Computed values

Compound & Space group & Theory & Density [g/cm³] & Energy above competing phases [meV/atom] \\
\hline
GaOCl & Pca2_1 & r2SCAN+D4 & 3.40 & 1 \\